Simulation summary

Compound; Space group; Theory; Average volume per atom [Å3/atom]
In5 N2 Sb3; #119; DFT-PBE; 26.9